First-principles data

According to r2SCAN on r2SCAN+rVV10 geometries, one NH3 molecule in amorphous TiSi2O6 network (at one cell's bottleneck, in a ring of 5 Ti, 7 Si and 12 O atoms, centred 1.95 Å from the nearest atom of the undisturbed glass, closest contact H to O 2.20 Å) (remark: not checked against measurements; a learned potential made the glass; a lower path may be missing) has a permeation barrier (highest point on the lowest-barrier path through the glass, relative to the free gas) of 0.30 eV and an Ea for diffusion (highest transition state on the easiest route through the glass vs. the most stable site) of 1.30 eV.
At the HSE level, model 2 of an N-containing O vacancy near the interface of SiO2 on Si(001) (0.8 Å from interface 1 on the Si side) (remark: one site in one model; includes a wider rearrangement of the stack; its depth differs with its charge; not checked against measurements) shows a binding energy with respect to atomic N (positive = exothermic binding), q = 0 → 0 of 5.71 eV, an energy gained on binding a free nitrogen atom when the Fermi level lies at the valence band maximum of silicon of 6.27 eV, an energy required to remove N as a free atom with EF at the center of the Si bandgap of 5.71 eV and a nitrogen binding energy referenced to the free atom for a Fermi level at the silicon conduction band edge (positive when bound) of 5.71 eV.
According to transition-state theory on r2SCAN+rVV10 with PBEsol's prefactor, an isolated Rh adatom at an Bi-alloyed B-type step edge on Rh(111) (Bi in alternate edge sites) (remark: this method missed its lab check on barriers; the slab's magnetism may be an artefact; the added element's arrangement is assumed) has an on-terrace surface-diffusion hopping rate per path at 25 °C of 1.6e+09 s⁻¹, an on-terrace surface-diffusion hopping rate per path at 100 °C of 6.8e+09 s⁻¹, an on-terrace surface-diffusion hopping rate per path at 250 °C of 3.5e+10 s⁻¹ and an on-terrace surface-diffusion hopping rate per path at 400 °C of 8.7e+10 s⁻¹.
According to HSE, a Ge vacancy near the interface of SiO2 on Si0.5Ge0.5(001) strained to Si (6.4 Å into the Si0.5Ge0.5 from interface 1, at a site bonded to 2 Ge + 2 Si) (remark: one site in one model; one charge is only metastable; a nearby site is lower; a lower state of another sort isn't counted; this method missed its lab check) has a vertical trap level above EV of Si0.5Ge0.5, charge state -2 → -3 of 1.10 eV, a relaxation energy after the vertical transition from charge -2 to -3 of 0.13 eV, a vertical trap level above EV of Si0.5Ge0.5, charge state -3 → -2 of 0.86 eV, a relaxation energy after the vertical transition from charge -3 to -2 of 0.11 eV and a ΔQ (-2/-3) of 3.0 amu^½ Å.
At the GGA-PBEsol level, Nb_6 cluster on the clean m-HfO2(-111) surface (lowest-energy structure found, unreacted with the surface) (remark: the same calculation in r2SCAN+rVV10 missed its lab check; rests on an intact structure that is metastable against reacting with the surface) shows a cluster binding energy per atom vs. separated adatoms on the surface (positive = bound) of 2.71 eV and a ΔE for detaching one adatom to infinite separation on the surface of 3.31 eV.
According to r2SCAN+rVV10, the etch step (*Ge)2Ge(OH)2 + H2O(g) + H2O(g) → (*Ge)Ge(OH)3 + *GeH + H2O(g) (H2O breaking the Ge-Ge back bond, with a second H2O as the proton's relay; once the site has reacted with 1 H2O) on H-terminated Ge(111) (one H per surface Ge atom) (1.25 nm² slab model) has a change in outward dipole moment per cell from the initial surface to the transition state of 0.26 e Å and a change in perpendicular dipole moment per cell from the starting surface to the end of the step (positive towards the vacuum, any evolved gas removed) of 0.02 e Å.
According to ωB97X-D3(BJ), the gas-phase reaction between BCl3 and GeH2 yielding the insertion product BCl2GeH2Cl has an internuclear distance R(B-Cl) of the ruptured bond in the reaction product of 3.43 Å, a B-Cl Mayer BO (cleaved bond, product) of 0.03, a new B–Ge bond length in the product of 2.06 Å, a B–Ge Mayer bond order in the product (new bond) of 0.93, a new Ge–Cl bond length in the product of 2.15 Å and a Ge–Cl Mayer bond order in the product (new bond) of 1.01.
According to GGA-PBEsol, the band of the symmetric C-H stretch of CH3 bonded to C (one mode per cell) at the reacting site after the step N-H* + Si(nPr)(OMe)3 → N-Si(nPr)(OMe)2* + MeOH on (0001) face of beta-Si3N4 carrying 6.0 NH2 sites and 6.0 NH sites per nm² (A_cell = 1.5 nm²) (remark: the product may have lower forms) has an average length of the stretching bonds of 1.105 Å.